DFT results

When a dangling bond on a Ga atom back-bonded to two As and one O, near the interface between Al₂O₃ and GaAs(001) terminated by Ga (0.5 Å into the GaAs from interface 2, the lower cation-terminated (001) face of GaAs against Al2O3, total charge 0, reaction: among the atoms of Ga• + HCl, a step that breaks Ga-As, O-Al, O-Al and O-H and forms Ga-H, Al-O and O-Al) is calculated with RPBE (remark: one path at one site in one model; an end point may not be fully relaxed; may include a change elsewhere in the stack; the path dips below its end; not checked against measurements), the final-state energy relative to the isolated neutral dangling bond and gas-phase HCl is 1.09 eV.